Ni<sub>4</sub>La<sub>11</sub>Ge<sub>6</sub> in C2/m / r2SCAN / nearest neighbours (Ni–Ni) 2.50 Å / nearest neighbours (Ni–Ge) 2.54 Å / nearest neighbours (La–Ni) 2.84 Å / nearest neighbours (La–Ge) 3.12 Å
Ru<sub>4</sub>V<sub>5</sub>Nb in P4/mmm / r2SCAN / calculated band gap 0.00 eV
Cr<sub>4</sub>BiAgO<sub>14</sub> in I4 / r2SCAN / mean Bader basin volume (Ag) 17.2 Å³ / mean Bader basin volume (Bi) 16.0 Å³ / mean Bader basin volume (Cr) 7.4 Å³ / mean Bader basin volume (O) 16.5 Å³
AlAg<sub>2</sub>Ca in Pnma / r2SCAN / reflectance (450 nm) 66 % / reflectance (550 nm) 64 % / reflectance (633 nm) 66 % / reflectance (650 nm) 67 %
Ca3(AsO4)2 in R-3m / r2SCAN + SOC / valence spin splitting 0.00 meV / valence spin splitting coefficient α 0.00 eV Å / conduction spin splitting 0.00 meV / conduction spin splitting coefficient α 0.00 eV Å
ThP<sub>4</sub>O<sub>12</sub> in P-1 / r2SCAN / shear modulus 36.1 GPa / Young's modulus 87.2 GPa / Poisson ratio 0.21 / density 3.99 g/cm³ / hydrostatic bulk modulus 48.7 GPa / universal anisotropy index 0.25; vs experiment: ThP4O12 (phase not stated): density 4.08 g/cm³ (289.6 K)
MoFe2P12 in Pbcn / r2SCAN / electron mass (along b) 0.44 m_e / electron mass (along c) 0.63 m_e / electron mass (along a) 1.5 m_e
Ta2PdS5 in C2/m / r2SCAN / absorption of a small sphere in water (400 to 700 nm) 8.6 μm²/μm³ / absorption of a small sphere in water (700 to 1350 nm) 6.4 μm²/μm³
CuAgAu2 in I4/mmm / r2SCAN / mean Bader basin volume (Cu) 11.9 Å³ / mean Bader basin volume (Ag) 15.2 Å³ / mean Bader basin volume (Au) 18.5 Å³
ZnIr<sub>2</sub>Ba<sub>3</sub> in P2<sub>1</sub>/c / r2SCAN / states at Fermi level with spin-orbit coupling 0.42 per eV per atom
Bi<sub>2</sub>Sr<sub>2</sub>Ba in P-3m1 / r2SCAN+rVV10 / mean Bader basin volume (Ba) 32.5 Å³ / mean Bader basin volume (Sr) 24.6 Å³ / mean Bader basin volume (Bi) 68.6 Å³
LaNiPdGe2 in P4/nmm / r2SCAN / absorption of a small sphere in water (400 to 700 nm) 21 μm²/μm³ / absorption of a small sphere in water (700 to 1350 nm) 7.0 μm²/μm³
NpTl<sub>2</sub>RbCl<sub>8</sub> in P2/m / r2SCAN+rVV10 / spin polarisation of current 99 %
Sr2Ir4AlGe3 in P-4m2 / r2SCAN / resistivity times mean free path along worst axis 31.6 ×10⁻¹⁶ Ω m²
ZnPt<sub>2</sub>Y<sub>3</sub> in P4/mmm / r2SCAN / resistivity times mean free path along worst axis 30.1 ×10⁻¹⁶ Ω m²
Ti<sub>2</sub>PaCeO<sub>8</sub> in I-4 / r2SCAN / volume 12.5 Å³/atom